Calculated properties

With HSE06, we obtain for Ta₅Sb in P6̄2m (remark: doubtful: it includes the strain energy of another functional's geometry) an E_form of 0.14 eV/atom.
Calculations on BaAg2 in Cmmm with HSE06 (remark: doubtful: it includes the strain energy of another functional's geometry) yield an E_form of -0.26 eV/atom.
Calculations on Co₂Pt₂Ni₃ in R3m with PBEsol yield an E_form of 0.04 eV/atom.
With r²SCAN, we obtain for Pb₈Si₇C in R3m an E_form of 0.56 eV/atom.
Calculations on Sc₃Sb₂Te in P6₃/mmc with r²SCAN yield an E_form of -1.24 eV/atom.
Calculations on Re3Co in P63/mmc with rMS-RPBEl (remark: doubtful: it includes the strain energy of another functional's geometry) yield an E_form of -0.05 eV/atom.
Calculations on Ta3CaN in Cmcm with PBEsol yield an E_form of -0.16 eV/atom.
Calculations on Bi2InS4Cl in C2/m with r²SCAN yield an E_form of -0.67 eV/atom.
Calculations on K₂CaTiSe₄ in P2/m with PBEsol yield an E_form of -1.36 eV/atom.
With PBEsol, we obtain for Pd₃Au₂AgIn₂ in R3m an E_form of -0.33 eV/atom.
Calculations on TaNb₂WSe₈ in Imm2 with r2SCAN+rVV10 yield an E_form of -0.87 eV/atom.
With vdW-DF-cx, we obtain for MgPb₄S₅ in R3̄m an E_form of -0.89 eV/atom.